When C12H16HgN2S8 (C2/m) is calculated with rVV10, the average distance from the Hg site to its 2 nearest neighbors is 2.263 Å.